First-principles data

crystal, symmetry, system, theory, work function φ [eV]
Hf2Pt3, I4/mmm, "(101) surface, ending in half a plane of Pt over Pt and Hf", r²SCAN, 4.54
intermetallic Ca4Ni2Zn3, C2/m, "(0 0 1) surface, terminated by Ca over Zn", r²SCAN, 2.93